Within r2SCAN+rVV10, a regular Ge-Ge bond near the interface of nitrided GeO2 on Ge(001) (1.1 Å into the Ge from interface 2, total charge 0, reaction: Ge-Ge + H2 → Ge-H + H-Ge) (remark: one path at one site in one model; not checked against measurements) is found to have an energy of the initial state relative to the neutral site alone and H2 in the gas of 0.18 eV, an energy of the transition state relative to the neutral site alone and H2 in the gas of 2.72 eV and an energy of the final state relative to the neutral site alone and H2 in the gas of 0.98 eV. oxygen vacancy near the a-ZrO2/a-SiO2 interface (5.4 Å into the amorphous SiO2 from interface 1, total charge 0, reaction: Si-Si + H2 → Si-H + H-Si) was studied in DFT-HSE06 (remark: one path at one site in one model; may include a change elsewhere in the stack; not checked against measurements), where its energy of the initial state relative to the neutral site alone and H2 in the gas equals 0.52 eV, its energy of the transition state relative to the neutral site alone and H2 in the gas equals 2.95 eV and its energy of the final state relative to the neutral site alone and H2 in the gas equals 0.54 eV. Within DFT-HSE06, oxygen vacancy near the a-HfO2/a-InGaZn4O7 interface (6.6 Å into the amorphous InGaZn4O7 from interface 2, total charge 0, reaction: the O vacancy + H2 → 2 H on its cations) (remark: one path at one site in one model; not checked against measurements) is found to have an energy of the initial state relative to the neutral site alone and H2 in the gas of 0.96 eV, an energy of the transition state relative to the neutral site alone and H2 in the gas of 1.81 eV and an energy of the final state relative to the neutral site alone and H2 in the gas of 0.40 eV. Within HISS, regular In–O bond near the interface between amorphous InGaZnO4 and amorphous SiO2 on top of it (1.8 Å into the amorphous InGaZnO4 from interface 1, total charge 0, reaction: In-O + H2 → In-H + H-O) (remark: one path at one site in one model; not checked against measurements) is found to have an energy of the initial state relative to the neutral site alone and H2 in the gas of 0.79 eV, an energy of the transition state relative to the neutral site alone and H2 in the gas of 1.17 eV and an energy of the final state relative to the neutral site alone and H2 in the gas of 1.00 eV. regular Ga–O bond near the interface between amorphous InGaZnO4 and amorphous Al2O3 on top of it (1.1 Å into the amorphous InGaZnO4 from interface 2, total charge 0, reaction: Ga-O + H2 → Ga-H + H-O) was studied in DFT-r2SCAN (remark: one path at one site in one model; may include a change elsewhere in the stack; the bonds that change differ from those named; not checked against measurements), where its energy of the initial state relative to the neutral site alone and H2 in the gas equals 1.31 eV, its energy of the transition state relative to the neutral site alone and H2 in the gas equals 1.92 eV and its energy of the final state relative to the neutral site alone and H2 in the gas equals 1.80 eV. Within r2SCAN+rVV10, a regular Si-N bond near the interface of Si2N2O on Si(001) (2.2 Å into the amorphous Si2N2O from interface 1, total charge 0, reaction: Si-N + H2 → Si-H + H-N) (remark: one path at one site in one model; not checked against measurements) is found to have an energy of the initial state relative to the neutral site alone and H2 in the gas of 0.65 eV, an energy of the transition state relative to the neutral site alone and H2 in the gas of 1.49 eV and an energy of the final state relative to the neutral site alone and H2 in the gas of -0.17 eV. Within RPBE, a regular Si-Ge bond near the interface of SiO2 on Ge(001) (0.2 Å into the amorphous SiO2 from interface 2, total charge 0, reaction: Si-Ge + H2 → Si-H + H-Ge) (remark: one path at one site in one model; the reactants have a lower arrangement; not checked against measurements) is found to have an energy of the initial state relative to the neutral site alone and H2 in the gas of 0.34 eV. Within DFT-r2SCAN, a regular Ga-O bond near the interface of amorphous SiO2 on β-Ga2O3(010) (1.5 Å into the β-Ga2O3 from interface 1, total charge 0, reaction: Ga-O + H2 → Ga-H + H-O) (remark: one path at one site in one model; not checked against measurements) is found to have an energy of the initial state relative to the neutral site alone and H2 in the gas of 0.91 eV, an energy of the transition state relative to the neutral site alone and H2 in the gas of 2.19 eV and an energy of the final state relative to the neutral site alone and H2 in the gas of 1.47 eV. a near-interface oxygen vacancy in the Al2O3/Ga-terminated GaAs(001) stack (0.1 Å into the amorphous Al2O3 from interface 1, the upper cation-terminated (001) face of GaAs against Al2O3, total charge 0, reaction: the O vacancy + H2 → 2 H on its cations) was studied in DFT-HSE06 (remark: one path at one site in one model; not checked against measurements), where its energy of the initial state relative to the neutral site alone and H2 in the gas equals 0.59 eV, its energy of the transition state relative to the neutral site alone and H2 in the gas equals 0.89 eV and its energy of the final state relative to the neutral site alone and H2 in the gas equals -0.51 eV. a regular Si-O bond near the interface of SiO2 on Si0.5Ge0.5(001) strained to Si (0.6 Å into the Si0.5Ge0.5 from interface 1, total charge 0, reaction: Si-O + H2 → Si-H + H-O) was studied in DFT-r2SCAN (remark: one path at one site in one model; the reactants have a lower arrangement; not checked against measurements), where its energy of the initial state relative to the neutral site alone and H2 in the gas equals 0.23 eV. Within RPBE, oxygen vacancy near the a-HfO2/a-Al2O3 interface (1.9 Å into the amorphous HfO2 from interface 1, total charge 0, reaction: the O vacancy + H2 → 2 H on its cations) (remark: one path at one site in one model; not checked against measurements) is found to have an energy of the initial state relative to the neutral site alone and H2 in the gas of 0.47 eV, an energy of the transition state relative to the neutral site alone and H2 in the gas of 0.56 eV and an energy of the final state relative to the neutral site alone and H2 in the gas of -0.66 eV. Within RPBE, a regular Al-O bond near the interface of amorphous Al2O3 on bixbyite In2O3(001) (2.8 Å into the amorphous Al2O3 from interface 1, total charge 0, reaction: Al-O + H2 → Al-H + H-O) (remark: one path at one site in one model; the bonds that change differ from those named; not checked against measurements) is found to have an energy of the initial state relative to the neutral site alone and H2 in the gas of 1.54 eV, an energy of the transition state relative to the neutral site alone and H2 in the gas of 2.36 eV and an energy of the final state relative to the neutral site alone and H2 in the gas of 1.86 eV. regular Zn–O bond near the interface between amorphous InGa3Zn2O8 and amorphous HfO2 on top of it (0.3 Å into the amorphous HfO2 from interface 1, total charge 0, reaction: Zn-O + H2 → Zn-H + H-O) was studied in RPBE (remark: one path at one site in one model; the bonds that change differ from those named; not checked against measurements), where its energy of the initial state relative to the neutral site alone and H2 in the gas equals 1.08 eV and its energy of the transition state relative to the neutral site alone and H2 in the gas equals 1.13 eV. Within r2SCAN+rVV10, an O vacancy near the interface of amorphous HfO2 on amorphous SiO2 (0.3 Å into the amorphous HfO2 from interface 1, total charge 0, reaction: the O vacancy + H2 → 2 H on its cations) (remark: one path at one site in one model; the H2 is bound to the site; the reactants have a lower arrangement; not checked against measurements) is found to have an energy of the initial state relative to the neutral site alone and H2 in the gas of 0.42 eV. an O vacancy near the interface of orthorhombic Hf0.5Zr0.5O2(100) on amorphous SiO2 (0.3 Å into the orthorhombic Hf0.5Zr0.5O2 from interface 1, total charge 0, reaction: the O vacancy + H2 → 2 H on its cations) was studied in HISS (remark: one path at one site in one model; the bonds that change differ from those named; the reactants have a lower arrangement; not checked against measurements), where its energy of the initial state relative to the neutral site alone and H2 in the gas equals 0.50 eV. Within HISS, missing O atom near the interface of an Al2O3 film on Si(001) (0.2 Å into the amorphous Al2O3 from interface 1, the upper (001) face of Si against Al2O3, total charge 0, reaction: among the atoms of the O vacancy + H2, a step that breaks Si-Si, Al-O, O-Al, O-Al and H-H and forms Si-H, Si-H, Si-H and Al-H) (remark: one path at one site in one model; not checked against measurements) is found to have an energy of the initial state relative to the neutral site alone and H2 in the gas of 0.25 eV and an energy of the final state relative to the neutral site alone and H2 in the gas of 0.86 eV. Within HISS, oxygen vacancy near the a-Al2O3/a-In3GaZn2O8 interface (2.4 Å into the amorphous In3GaZn2O8 from interface 2, total charge 0, reaction: the O vacancy + H2 → 2 H on its cations) (remark: one path at one site in one model; not checked against measurements) is found to have an energy of the initial state relative to the neutral site alone and H2 in the gas of 0.64 eV, an energy of the transition state relative to the neutral site alone and H2 in the gas of 2.32 eV and an energy of the final state relative to the neutral site alone and H2 in the gas of 0.83 eV. a regular Hf-O bond near the interface of HfO2 on Si(001) (1.7 Å into the amorphous HfO2 from interface 1, the upper (001) face of Si against HfO2, total charge 0, reaction: among the atoms of Hf-O + H2, a step that breaks Si-O and H-H and forms Si-H, O-Hf and O-H) was studied in RPBE (remark: one path at one site in one model; an end point may not be fully relaxed; the path dips below its start; not checked against measurements), where its energy of the initial state relative to the neutral site alone and H2 in the gas equals 0.69 eV. oxygen vacancy near the a-Al2O3/a-InGaZn4O7 interface (0.2 Å into the amorphous InGaZn4O7 from interface 2, total charge 0, reaction: the O vacancy + H2 → 2 H on its cations) was studied in DFT-r2SCAN (remark: one path at one site in one model; not checked against measurements), where its energy of the initial state relative to the neutral site alone and H2 in the gas equals 0.31 eV, its energy of the transition state relative to the neutral site alone and H2 in the gas equals 1.18 eV and its energy of the final state relative to the neutral site alone and H2 in the gas equals 0.12 eV. a regular Si-N bond near the interface of Si3N4 on Si(001) (0.5 Å into the Si from interface 1, total charge 0, reaction: Si-N + H2 → Si-H + H-N) was studied in RPBE (remark: one path at one site in one model; not checked against measurements), where its energy of the initial state relative to the neutral site alone and H2 in the gas equals 0.54 eV, its energy of the transition state relative to the neutral site alone and H2 in the gas equals 1.96 eV and its energy of the final state relative to the neutral site alone and H2 in the gas equals 0.62 eV. Within RPBE, a regular Hf-O bond near the interface of amorphous HfO2 on amorphous InGaZnO4 (2.3 Å into the amorphous HfO2 from interface 1, total charge 0, reaction: Hf-O + H2 → Hf-H + H-O) (remark: one path at one site in one model; not checked against measurements) is found to have an energy of the initial state relative to the neutral site alone and H2 in the gas of 1.92 eV, an energy of the transition state relative to the neutral site alone and H2 in the gas of 2.28 eV and an energy of the final state relative to the neutral site alone and H2 in the gas of 1.98 eV. an ordinary bond between two As atoms in the near-interface region of Al2O3 on (001)-oriented, As-terminated In0.5Ga0.5As (1.2 Å into the In0.5Ga0.5As from interface 2, the lower As-terminated (001) face of In0.5Ga0.5As against Al2O3, total charge 0, reaction: As-As + H2 → As-H + H-As) was studied in DFT-r2SCAN (remark: one path at one site in one model; not checked against measurements), where its energy of the initial state relative to the neutral site alone and H2 in the gas equals 0.07 eV and its energy of the final state relative to the neutral site alone and H2 in the gas equals 0.00 eV. a regular Si-N bond near the interface of nitrided SiO2 on 4H-SiC(11-20) (0.8 Å into the 4H-SiC from interface 1, total charge 0, reaction: Si-N + H2 → Si-H + H-N) was studied in DFT-HSE06 (remark: one path at one site in one model; not checked against measurements), where its energy of the initial state relative to the neutral site alone and H2 in the gas equals 0.30 eV, its energy of the transition state relative to the neutral site alone and H2 in the gas equals 2.33 eV and its energy of the final state relative to the neutral site alone and H2 in the gas equals 1.34 eV. regular Hf–O bond near the interface between amorphous In3GaZn2O8 and amorphous HfO2 on top of it (1.7 Å into the amorphous HfO2 from interface 2, total charge 0, reaction: Hf-O + H2 → Hf-H + H-O) was studied in HISS (remark: one path at one site in one model; not checked against measurements), where its energy of the initial state relative to the neutral site alone and H2 in the gas equals 0.80 eV, its energy of the transition state relative to the neutral site alone and H2 in the gas equals 2.12 eV and its energy of the final state relative to the neutral site alone and H2 in the gas equals 1.43 eV.